r²SCAN predicts that the (11-20) surface of Cs3Cl2Br (P-3m1) (9.9 Å film) has an ionization potential of 5.5 eV.
GGA-PBEsol gives Am4As3P (Pm-3m) a DOS near E_F (about ±0.4 eV) of 2.214 states/eV per atom, a degree of spin polarisation around E_F of 94.28 %, a Hill-averaged shear modulus G_H of 46.05 GPa, an isotropic Young's modulus in the Voigt–Reuss–Hill (VRH) scheme of 115.1 GPa, a largest local spin magnetic moment μ_spin of 5.826 μ_B and an E_mix (ref. AmP and AmAs, both Fm-3m) of 9.532 meV per atom.
HSE gives the calcium palladium manganese germanide CaPdMnGe2 (I-4m2) a DOS near E_F (about ±0.2 eV) of 0.341 states/eV per atom, a degree of spin polarisation around E_F of 17.39 % and a largest local spin magnetic moment μ_spin of 4.151 μ_B.
HSE12s predicts that a neutral vacancy on the As sublattice (V_As) (8-fold site) in potassium beryllium arsenide KBe4As3 (P4/mmm) (32-atom cell) (remark: doubtful) has a cell spin magnetic moment of 0.998 μ_B.